First-principles data

hexagonal Hf3Pt2NiAl3 [P-62m, no. 189] by r²SCAN => cell parameter a 7.049 Å, c 3.504 Å, ρ 11.73 g/cm³, avg. NN distance rNN 2.623 Å
orthorhombic Mg3SSe2 [Immm, no. 71] by r²SCAN => cell parameter a 3.797 Å, unit cell dimension b 5.380 Å, c 11.41 Å, ρ 3.746 g/cm³, avg. NN distance rNN 2.655 Å